{"compound": "4-layer MoSe2 with AbA BcB AbA BcB stacking", "system": "sites lettered from the bottom, anions in capitals, in an applied vertical field D/ε0, positive upward, atoms held fixed, steps are vacuum above minus below, without the applied field's own drop", "method": "rev-vdW-DF2", "remark": "not checked against measurements", "step in electrostatic potential at an applied E-field of -1 V nm⁻¹ [mV]": -2336.3, "step in electrostatic potential at an applied E-field of -0.4 V nm⁻¹ [mV]": -967.6, "step in electrostatic potential at an applied E-field of 0 V nm⁻¹ [mV]": -54.9, "step in electrostatic potential at an applied E-field of 0.4 V nm⁻¹ [mV]": 857.7, "step in electrostatic potential at an applied E-field of 1 V nm⁻¹ [mV]": 2226.2, "step in electrostatic potential at an applied E-field of 2 V nm⁻¹ [mV]": 4508.3}